First-principles data

TaW3 (No. 71) was studied in DFT (r2SCAN), where its ρ equals 18.62 g cm⁻³, its decomposition energy ΔEd (compound minus competing phases) equals 5 meV/atom, its atomization energy per atom equals 8.06 eV/atom and its N(EF) equals 0.34 per eV per atom.